DFT results

r²SCAN+rVV10 gives a 4-atom Rh cluster on α-cristobalite SiO2(101) with 4.9 Cl per nm² (remark: this method missed its lab check; reactions weren't searched for, so a lower one may exist) an energy of a form that breaks surface bonds, relative to the lowest intact form of -2.65 eV.
r²SCAN+rVV10 gives Si(110), with one H on each top Si atom, after adsorbing 4.8 HCl per nm² (1.25 nm² cell) (remark: a rebuilt layer, which a real surface needn't reach) a number of broken back bonds in the cell of 6.
PBEsol predicts that W substituting for Ni in orthorhombic NiSi (#62) (remark: not checked against measurements) has a formation energy relative to that of W's most stable site (extreme Ni-rich limit, where a native defect costs no energy) of 0.11 eV, a formation energy relative to that of W's most stable site (extreme Si-rich limit, where a native defect costs no energy) of 0.00 eV and a formation energy relative to that of W's most stable site (chemical potentials midway between their two extremes) of 0.00 eV.
r²SCAN+rVV10 predicts that 1L-BN on polar 1L-CuBiP2Se6 (√7×√7 on 1×1 cells, rotated by 19°, the polar layer strained to fit, the polar layer's dipole towards BN, which lies on its side with the Cu) (remark: not checked against measurements) has a valence band offset (BN's edge minus the polar layer's) of -0.470 eV and a valence band edge of BN relative to the vacuum below the polar layer of -6.505 eV.
scalar-relativistic ωB97M-V predicts that an isolated pair of neutral Na and Bi atoms (lowest electronic state found, relative to the separate atoms) (remark: not checked against measurements) has an interaction energy (0.6 Å apart) of 785.0 eV, an interaction energy (0.7 Å apart) of 471.3 eV and an interaction energy (0.8 Å apart) of 297.9 eV.
RPBE//PBE0-D3(BJ) gives the gas-phase reaction Al(CH3CH(CH2)CH3)2Cp → Al(CH3CH(CH2)CH3)Cp + CH3CH(CH2)CH3 (remark: not checked against measurements) a reaction enthalpy at 298 K of 239.7 kJ/mol.
ωB97M-V/C-PCM//B3LYP-D4 predicts that the aqueous cleavage of the Ge-Ge bond of GeH2(GeH3)-GeH3 (a cluster model of germanium) by HF2⁻ with NH4⁺ (3 further explicit waters, etchant at 1 mol/L, its parts already together, an alternative to the lowest path found, direct path with no adduct) (remark: this method missed its lab check; rough, as a constrained structure stands in for a saddle; ωB97M-V's barriers for Ge and SiGe are far above those from measured etch rates) has a Gibbs energy barrier at 25 °C (largest rise from the reactants or any minimum reached first) of 169.0 kJ/mol.
HSE06-D3(BJ)//r²SCAN+rVV10 predicts that H2O adsorbed on a full inhibitor layer of (dimethylamino)trimethylsilane (bound by SiMe3(NMe2) + H* → SiC3H9* + C2H7N; 2.7 per nm²) on amorphous WO3 with 4.1 OH/nm² (model of the native oxide on W) (1.46 nm² cell) (remark: r2SCAN+rVV10 missed its lab check on layers' densities and losses; one patch of a glass that a learned potential made) has a molecular adsorption energy (negative if bound) of -0.35 eV.
HSE06 on r²SCAN geometries gives an O atom (of a hydroxyl; neighbours Zn at 2.08 Å (which has 5 O), Zn at 2.11 Å (4 O), In at 2.19 Å (5 O); H at 0.975 Å; 0.98 Å from the defect) at interstitial H (charge +1; as a hydroxyl; nearest metals Zn at 2.5 Å, Zn at 2.5 Å, In at 2.7 Å, Ga at 3.0 Å and Ga at 3.0 Å) in amorphous InGaZnO4 generated with a cooling rate of 270 K/ps (remark: such values missed their lab check; a learned potential made the glass) a quadrupole coupling C_Q of ¹⁷O of -5.92 MHz and a field-gradient asymmetry η of 0.52.
r²SCAN+rVV10 predicts that wurtzite AlN with Ca on 8.33% of the cation sites and Hf on 8.33% of the cation sites ((0001) film at 0% biaxial strain, one quasi-random Al40Ca4Hf4N48 cell) has a volume per cation site of 22.40 Å³, a c/a ratio of 1.575, a mean internal parameter u of 0.3866 and a mean in-plane stress (positive if tensile) of 0.0 GPa.
r²SCAN with semicore states predicts that an In atom (bonded to 5 O at 2.04 to 2.30 Å) in amorphous multicomponent oxide with In, Ga and Zn cations in a mole ratio of 2:2:1 (defect-free, quenched sample 5) (remark: such values missed their lab check, which had only other elements; a learned potential made the glass) has a quadrupole coupling C_Q of ¹¹⁵In of -147 MHz.
r²SCAN+rVV10 predicts that one triplet O2 molecule in organosilicate glass (SiCOH) with two methyl groups to three Si (modelled as Si27C18O45H54) (at one cell's bottleneck, centred 1.84 Å from the nearest atom of the undisturbed glass, closest contact O to H 2.23 Å, at the transition state) (remark: the glass is a bond-switching model; the search can miss sites where the gas takes an electron or reacts) has a harmonic wavenumber of the guest with the glass held still (highest mode) of 1630 cm-1, a harmonic wavenumber of the guest with the glass held still (2nd highest mode) of 210 cm-1, a harmonic wavenumber of the guest with the glass held still (3rd highest mode) of 180 cm-1, a harmonic wavenumber of the guest with the glass held still (4th highest mode) of 120 cm-1 and a harmonic wavenumber of the guest with the glass held still (5th highest mode) of 120 cm-1.